DFT results

triclinic Co4Pt6Ni2CuAu3 (P1) by HSE06 (remark: doubtful: it includes the strain energy of another functional's geometry) → mixing energy relative to Co2Pt3NiCu2 and Co2Pt3NiAu2 in the C2/m structure -0.847 meV/atom